Calculated properties

r²SCAN+rVV10 predicts that the etch step F2(g) → F (on a further Ge and a further Si) + F (on a further Si), with the surface's Ge-Si parted (the first reaction of F2 near the Si-Ge back bond of (*Ge)SiF3; once the site has reacted with 2 F2; Ge in place of three of the site's Si neighbours) on (2×1)-reconstructed Si(100) carrying one F on every dimer atom (1.18 nm² surface cell) (remark: the saddle may be that of another motion) has a ΔZPE of activation from the adsorbed state of 0.00 eV and a ΔZPE of the transition state relative to the separated reactants of 0.02 eV.